Computed values

bare Cu2O(111) surface, surface Cu atom (bonded to O, and to O of the adsorbate; 0.6 Å below the adsorbate-free surface's top heavy atom) beside reacted MeSO3H (split into CH3O3S (on Cu) and H (on O)), areal coverage of 0.81 per square nanometer by r²SCAN+rVV10 (remark: another termination may be more stable; the surface is metastable, as it has a lower form; includes a rearrangement of the slab; other products may be lower) => length of the Cu–O bond 1.84 angstrom, Cu–O bond length to the adsorbate 1.86 angstrom